DFT results

We ran HSE06 on r²SCAN geometries on an O atom (bonded to 2 In and 1 Zn; 3.37 Å from the defect) at an O vacancy holding one H (charge -1; as H on metal; the missing O was bonded to 1 In, 1 Ga and 2 Zn; nearest metals Zn at 1.9 Å, Ga at 1.9 Å, In at 2.3 Å, Zn at 2.4 Å and Ga at 3.5 Å) in low-density amorphous structure of InGaZnO4 at 5.53 grams per cubic centimetre (remark: such values missed their lab check; a learned potential made the glass; it may ionize in a larger cell; metals trap two of the electrons, and in HSE06 such forms are almost never as stable as charge +1) and found that its oxygen-17 quadrupolar coupling C_Q is 5.33 MHz.

We ran RPBE//r²SCAN+rVV10 on the etch step (*O)3Si(OH) + HCl(g) → (*O)3SiCl + H2O(g) (HCl replacing OH) on amorphous SiO2 with a surface OH concentration of 4.1 × 10¹⁴ cm⁻² (one Si at the site coordinated before the step to O at 1.59, 1.61, 1.64 and 1.65 Å, 1.45 nm² simulation cell) (remark: r2SCAN+rVV10 missed its lab check on barriers; a lower path may exist; one patch of a glass that a learned potential made; one site of one small amorphous model; the surface is metastable, as it has a lower form) and found that its activation energy Ea, referenced to the adsorbed state is 1.57 eV, its energy of the transition state relative to the isolated reactants is 1.40 eV and its reverse barrier height referenced to the adsorbed products is 0.97 eV.